{"formula": "Sr3InCrO6", "sg": "R-3c, No. 167", "case": "neutral missing indium atom, In-rich limit", "xc": "r2SCAN+U", "defect formation energy [eV]": 4.2}
{"formula": "Mn3B", "sg": "Cmcm, No. 63", "case": "(021) surface, Mn termination above MnB", "xc": "r2SCAN", "surface energy [J/m2]": 2.2}